DFT-r2SCAN gives hexagonal ordered Hf0.5Ti0.5S (space group P-6m2, no. 187) an energy of formation of -1.67 eV per atom. r²SCAN+rVV10 predicts that tetragonal BaLa2O4 (space group I-42d, no. 122) has an energy of formation of -3.40 eV per atom. r²SCAN+U predicts that K2Fe6O9 (space group P-1) has a net moment of 0.00 μB per atom. r²SCAN+U+rVV10 predicts that Cr2TaO6 (space group Pbcn) has a net moment of 0.56 μB per atom. DFT-r2SCAN predicts that hexagonal Sc3Hf2AuGa3 (space group P63/mcm, no. 193) has a bulk modulus of 96 GPa. DFT-PBE predicts that monoclinic La2Ni5B4 (space group C2/m, no. 12) has a net moment of 0.00 μB per atom. r²SCANh predicts that rhombohedral ordered LiBr0.75Cl0.25 (space group R-3m, no. 166) has a calculated band gap of 6.52 eV. DFT-PBEsol predicts that rhombohedral Bi2GeTe4 (space group R-3m, no. 166) has a density of 7.58 g/cm³. When it is measured, the density is 7.54 g/cm³ (hexagonal). DFT-PBE predicts that hexagonal WRh3 (space group P63/mmc, no. 194) has a shear modulus of 139.8 GPa and a Young's modulus of 361 GPa. DFT-r2SCAN gives LiCoPdF6 (space group P-31c) a net moment of 0.22 μB per atom. DD-r²SCANH with spin-orbit coupling gives BaAuTeF (space group P4/nmm) a calculated band gap of 1.48 eV. DFT-r2SCAN gives hexagonal TaV2B4S (space group P-6m2, no. 187) an energy of formation of -0.81 eV per atom. r²SCAN+rVV10 predicts that hexagonal KH3PO4Cl (space group P63mc, no. 186) has a volume of 12.6 Å³ per atom. DFT-r2SCAN predicts that monoclinic CoMnO3(OH) (space group Pm, no. 6) has a volume of 7.9 Å³ per atom. HSEsol predicts that orthorhombic SrCuScTe3 (space group Cmcm, no. 63) has a net moment of 0.00 μB per atom. r²SCAN+U gives NaNiAsO4 (space group R-3) a largest atomic moment of 1.71 μB, a magnetisation of 0.00 T and a lead of parallel spins over the best other order of -4 meV per magnetic atom.